Crystal; Symmetry; System; Functional; Remark; Surface energy γ [J/m^2]; experimental value
FeScTa; Fmmm, No. 69; (110)-oriented surface, film thickness 6.8 Å; MACE-MPA-0 (machine-learned potential); -; 1.87; -
Al2O3; R3m; (11-20) surface, 9.1 Å film; DFT-r2SCAN; -; 1.73; Al2O3 (phase not stated): mean surface energy = 0.905 J/m² (polycrystal)
K; Im-3m; (111) surface, 9.0 Å film; SevenNet-l3i5 (machine-learned potential); -; 0.00; K (Im-3m): mean surface energy = 0.12 J/m²
cesium strontium chloride (CsSrCl3); Cmcm, No. 63; (110)-oriented surface, film thickness 8.3 Å; PBE+D3; doubtful: it includes the strain energy of another functional's geometry; 0.40; -